DFT results

Cu2YSi2 in I4/mmm, no. 139, P = 16 GPa
functional: AM05
computed band-gap energy: 0.00 eV